PET-OMat-S (machine-learned potential) gives HfSnS₄ [Cmmm] an enthalpy of formation of -0.84 eV/atom.

SCAN gives Zr2NbAl9 [C2/m] (remark: doubtful: it includes the strain energy of another functional's geometry) an enthalpy of formation of -0.48 eV/atom.

rSCAN predicts that TaVCo₆ [P-6m2] (remark: doubtful: it includes the strain energy of another functional's geometry) has an enthalpy of formation of -0.02 eV/atom.

rSCAN predicts that Ga₂PBr [R3m] (remark: doubtful: it includes the strain energy of another functional's geometry) has an enthalpy of formation of -0.34 eV/atom.